Si [Fd-3m, cubic], substitutional Zn on the Si site at the interstitial-type Frank partial dislocation, Burgers vector 1/3⟨111⟩, line along ⟨110⟩, fault plane (111), core structure: 5/7 ring, with every atom fourfold, one defect per 15.4 Å of line
functional: r2SCAN meta-GGA
distance from Zn to its nearest atom (at the core, charge 0): 2.39 Å
Löwdin charge of Zn (at the core, charge 0): 1.14 e
distance of its best site from the core's centre (charge 0): 2.4 Å
excess Voronoi volume of its best site in the clean core (charge 0): 5.0 %